Simulation summary

At the GGA-PBEsol level, Mn₂Al₂SiGe [P4/nmm] (superlattice, 2/2 stacking) shows an E_form of -0.30 eV/atom.
At the DFT-LDA level, TiGe [F-43m] (remark: doubtful: it includes the strain energy of another functional's geometry) shows an E_form of 0.50 eV/atom.
At the PET-OMat-S (machine-learned potential) level, NiFe2Co [P-6m2] shows an E_form of 0.04 eV/atom.
At the GGA-PBEsol level, RuPtNi2Si2Ge2 [P1] (2 + 2 superlattice) shows an E_form of -0.52 eV/atom.
According to GGA-PBE, Ag₂CuSn [Pm] (remark: doubtful: it includes the strain energy of another functional's geometry) has an E_form of 0.11 eV/atom.
According to PET-OMat-S (machine-learned potential), BAlSbAs [Pm] (superlattice, 3/3 stacking) has an E_form of 0.19 eV/atom.
According to WC, cubic Laves phase CaAl₂ (remark: doubtful: it includes the strain energy of another functional's geometry) has an E_form of -0.35 eV/atom. Experimentally, CaAl2 (Fd-3m) has a formation enthalpy of -100 kJ/mol.
At the r²SCAN level, YTaSi2 [Pmc21] shows an E_form of -0.55 eV/atom.
According to PET-MAD-S 1.6+D3(BJ) (machine-learned potential), Zn₂GeSe₄ [I4̄2m] has an E_form of -0.62 eV/atom.
According to revPBE+D3(BJ), MgCdCl₄ [C2/m] (remark: doubtful: it includes the strain energy of another functional's geometry) has an E_form of -1.60 eV/atom.
At the revPBE level, MoW₃ [R3̄m] (remark: doubtful: it includes the strain energy of another functional's geometry) shows an E_form of 0.01 eV/atom.
According to GGA-PBEsol, Cs₂SnBr₃Cl₃ [R3̄m] (superlattice, 2/2 stacking) has an E_form of -1.50 eV/atom.
According to PET-OMat-S+D3(BJ) (machine-learned potential), a nanosheet of CdCl₂ has an E_form of -1.30 eV/atom.
At the GGA-PBE level, WRuIr₂ [Pmm2] (remark: doubtful: it includes the strain energy of another functional's geometry) shows an E_form of -0.24 eV/atom.
According to GGA-PBEsol, Ca₂AsH [P4/mmm] has an E_form of -0.92 eV/atom.
At the PBE+D3(BJ) level, a nanosheet of TiSSe shows an E_form of -1.17 eV/atom.
According to GGA-PBEsol, CrMoN₂ [P3̄m1] (remark: doubtful) has an E_form of -0.88 eV/atom.
At the GGA-PBEsol level, YAuGe [P6₃mc] (remark: doubtful: it includes the strain energy of another functional's geometry) shows an E_form of -0.90 eV/atom.
At the DFT-LDA level, Ta₂WCo [Fm3̄m] (remark: doubtful: it includes the strain energy of another functional's geometry) shows an E_form of -0.04 eV/atom.
According to PET-OMat-S+D3(BJ) (machine-learned potential), a nanosheet of Al₂TeSe has an E_form of -0.38 eV/atom.
According to rSCAN, Ta₄CN₂ [I4̄m2] (remark: doubtful: it includes the strain energy of another functional's geometry) has an E_form of -0.95 eV/atom.
According to GGA-PBEsol, cubic CsPbBr₃ has an E_form of -1.42 eV/atom.
According to GGA-PBEsol, CdHgTe₂ [P3m1] has an E_form of -0.24 eV/atom.
According to GGA-PBE, Li₄BaNaSi₂ [P2₁/m] (superlattice, 2/2 stacking) has an E_form of -0.15 eV/atom.